DFT results

- MnGaGe (space group P4/nmm, no. 129), +3.6% biaxial strain in the (001) plane: WC density of states within about 0.2 eV of the Fermi level 0.795 states/eV per atom, spin polarisation near the Fermi level -62.63 %, largest spin moment on one atom 1.609 μB, magnetocrystalline anisotropy (positive for an easy axis) 0.060 meV/atom, magnetocrystalline anisotropy per volume (positive for an easy axis) 0.622 MJ/m³, orbital moment of the most magnetic element 0.033 μB [experiment: unstrained MnGaGe (Cu2Sb type, P4/nmm): ordered moment 1.66 μB (for Mn, M(I) site)]
- Bi<sub>2</sub>RuTiO<sub>6</sub> (space group C2/m, no. 12), at 4 GPa: WC density of states within about 0.2 eV of the Fermi level 0.337 states/eV per atom